First-principles data

r2SCAN meta-GGA run on Ba2O5I [C2, monoclinic] (remark: without LO-TO splitting) finished: highest phonon wavenumber at q = 0 (without LO–TO splitting) = 706 cm⁻¹
PBEsol+DMFT run on RhSrO6I [P312, trigonal] finished: calculated bandgap energy = 2.8 eV
evGW0@PBEsol run on LaHBr2 [P6_3/mmc, hexagonal] finished: calculated bandgap energy = 6.8 eV
DFT (PBEsol) run on Mg2C3 [C2/m, monoclinic], +2.4% [001] uniaxial strain finished: E_strain = 1.436 meV per atom, axial stress under uniaxial loading (tensile positive) = 1.860 GPa